Simulation summary

Ru(cymene)(chd) adsorbed on Ru(0001) precovered with 5.7 CO per nm², 1.59 nm² cell, chd: 1,3-cyclohexadiene, cymene: p-cymene by RPBE//rev-vdW-DF2 (remark: the same calculation in rev-vdW-DF2 missed its lab check on clean surfaces) → adsorption energy (negative if bound) 1.80 eV, change in adsorption energy from the clean surface (positive if weaker) 0.76 eV
CO<sub>2</sub> adsorbed on CO-precovered Rh(211) with 5.6 CO per nm², in-plane cell area 1.07 nm² by rev-vdW-DF2 (remark: this method missed its lab check on clean surfaces) → adsorption energy (negative if bound) -0.31 eV